InGaZnO<sub>4</sub> in a low-density amorphous state at 5.53 g/cm³, Zn atom (bonded to 4 O; 2.87 Å from the defect) at interstitial H (charge +1; as a hydroxyl; nearest metals Ga at 2.4 Å, In at 2.7 Å, Ga at 2.8 Å, Zn at 2.9 Å and In at 3.5 Å) by LAK on r2SCAN geometries (remark: such values missed their lab check; a learned potential made the glass) → ⁶⁷Zn quadrupole coupling C_Q (eQV_zz/h) 26.8 MHz